Calculated properties

amorphous InGaZnO$_{4}$ cooled from the melt at 3 K/ps, Zn atom (bonded to 4 O; 3.48 Å from the defect) at interstitial H (charge -1; as a hydroxyl; nearest metals Zn at 2.3 Å, Ga at 2.3 Å, In at 2.5 Å, Ga at 2.8 Å and In at 2.8 Å) by DFT (r2SCAN) (remark: such values missed their lab check; a learned potential made the glass; it may ionize in a larger cell; metals trap two of the electrons, and in HSE06 such forms are almost never as stable as charge +1) -> ⁶⁷Zn C_Q 5.8 MHz, quadrupolar asymmetry 0.82
amorphous mixed oxide of indium, gallium and zinc in the atomic proportions 1:3:6, Zn atom (bonded to 4 O and 1 H; to 4 O without the defect; 1.92 Å from the defect) at interstitial H (charge -1; as H on metal; nearest metals Ga at 1.6 Å, Zn at 1.9 Å, Ga at 2.5 Å, Zn at 3.2 Å and Zn at 3.5 Å) by LAK on r²SCAN geometries (remark: such values missed their lab check; a learned potential made the glass; usually not the lowest form at this charge) -> ⁶⁷Zn C_Q -18.2 MHz